First-principles data

With PBEsol0, we obtain for cubic Ba2ZrPbO6 (Fm-3m) a computed band gap of 4.55 eV.